Simulation summary

compound; symmetry; case; theory; r2SCAN rms vibrational amplitude of O per Cartesian direction at 298 K [angstrom]
moganite (silicon(IV) oxide); C2/c; element: O; r2SCAN, harmonic; 0.106